First-principles data

H interstitial in amorphous In-Sn-Zn-O (In:Sn:Zn = 3:1:2), mean across samples by DD-PBE0 + transition-state theory with r²SCAN prefactors (remark: a learned potential made the glass; the activation energy is too high, to judge by measurements on In-Ga-Zn oxides) -> activation energy of the defect diffusion coefficient, charge +1, 100–400 °C 1.09 eV
H interstitial in amorphous In-Hf-Zn-O (In:Hf:Zn = 3:1:2), 145-atom cell, configuration 5 by r²SCAN + transition-state theory (remark: a learned potential made the glass; the activation energy is too high, to judge by measurements on In-Ga-Zn oxides) -> activation energy of the defect diffusion coefficient, charge +1, 100–400 °C 1.30 eV, log10 of the diffusion pre-exponential factor D_0 in cm²/s, charge state +1, 100 to 400 °C -1.6
hydrogen interstitial (H_i) in amorphous In-Sn oxide with In:Sn = 9:1, 153-atom cell, configuration 2 by r²SCAN + transition-state theory (remark: a learned potential made the glass; the activation energy is too high, to judge by measurements on In-Ga-Zn oxides) -> activation energy of the defect diffusion coefficient, charge +1, 100–400 °C 1.05 eV, log10 of the diffusion pre-exponential factor D_0 in cm²/s, charge state +1, 100 to 400 °C -2.0
H interstitial in amorphous In-Ga-Mg-O (In:Ga:Mg = 1:1:1), 154-atom cell, configuration 6 by HSE06 + transition-state theory with r²SCAN prefactors (remark: a learned potential made the glass; the activation energy is too high, to judge by measurements on In-Ga-Zn oxides) -> activation energy of the defect diffusion coefficient, charge +1, 100–400 °C 1.23 eV, log10 of the diffusion pre-exponential factor D_0 in cm²/s, charge state +1, 100 to 400 °C -1.2
hydrogen interstitial (H_i) in amorphous In-Zn oxide with In:Zn = 1:2, 156-atom cell, configuration 7 by DD-PBE0 + transition-state theory with r²SCAN prefactors (remark: a learned potential made the glass; the activation energy is too high, to judge by measurements; corrected for the glass's own relaxation) -> activation energy of the defect diffusion coefficient, charge +1, 100–400 °C 1.02 eV, log10 of the diffusion pre-exponential factor D_0 in cm²/s, charge state +1, 100 to 400 °C -1.6
hydrogen interstitial (H_i) in amorphous In-Hf oxide with In:Hf = 5:1, 155-atom cell, configuration 6 by HISS + transition-state theory with r²SCAN prefactors (remark: a learned potential made the glass; the activation energy is too high, to judge by measurements on In-Ga-Zn oxides) -> activation energy of the defect diffusion coefficient, charge +1, 100–400 °C 1.75 eV, log10 of the diffusion pre-exponential factor D_0 in cm²/s, charge state +1, 100 to 400 °C -0.1
H interstitial in amorphous In-Sn-Zn-O (In:Sn:Zn = 4:1:1), 150-atom cell, configuration 1 by HSE06 + transition-state theory with r²SCAN prefactors (remark: a learned potential made the glass; the activation energy is too high, to judge by measurements on In-Ga-Zn oxides) -> activation energy of the defect diffusion coefficient, charge +1, 100–400 °C 1.10 eV, log10 of the diffusion pre-exponential factor D_0 in cm²/s, charge state +1, 100 to 400 °C -1.2
interstitial H in amorphous In2O3 (in cells of 150 atoms), 150-atom cell, configuration 6 by DD-PBE0 + transition-state theory with r²SCAN prefactors (remark: a learned potential made the glass; the activation energy is too high, to judge by measurements on In-Ga-Zn oxides) -> activation energy of the defect diffusion coefficient, charge +1, 100–400 °C 1.48 eV, log10 of the diffusion pre-exponential factor D_0 in cm²/s, charge state +1, 100 to 400 °C -0.7